First-principles data

tetragonal GeO2(100) on top of hexagonal BaAgP(10-10)
functional: r²SCAN+rVV10
work of separation: 0.74 J/m^2
minimum interfacial distance: 2.34 Å
interface dipole: 2.22 eV

CdRu gate electrode on amorphous Al2O3
functional: r²SCAN with HSE06 band edges
remark: a learned potential made the glass; doubtful
p-type Schottky barrier: 4.471 eV

Fm-3m NiO(100) on F-43m CuBr(100)
functional: r²SCAN+rVV10
work of separation: 0.64 J/m^2
minimum interfacial distance: 2.10 Å
interface dipole: -0.79 eV

hexagonal MnTe(10-12) on top of orthorhombic perovskite BaTiO3(100)
functional: r²SCAN+rVV10
work of separation: 0.88 J/m^2
minimum interfacial distance: 2.11 Å
interface dipole: 0.56 eV

C54-TiSi2(010)//Si(001) interface, Pt on Ti site, 1.35×10¹⁴ per cm²
functional: HSE
remark: another sort of site lies lower; an idealized interface; the same calculation in r2SCAN failed its lab check
change in the conduction-band Schottky barrier with dopant segregation (doped − undoped): 0.06 eV

crystalline Ir3Al gate electrode on amorphous HfSiO4, with 7 interfacial O atoms per nm²
functional: r²SCAN
remark: a learned potential made the glass; this method failed its lab check
gate electrode EWF: 5.348 eV

α-Ta(110) on top of orthorhombic Mo2C(010)
functional: r²SCAN+rVV10
work of separation: 5.16 J/m^2
minimum interfacial distance: 2.12 Å
contact potential: 0.60 eV

cubic CrN(100) on top of B1 MgO(100)
functional: r²SCAN+rVV10 with HSE06 band edges
Ev(CrN) - Ev(MgO): 3.24 eV
Ec(CrN) - Ec(MgO): -1.83 eV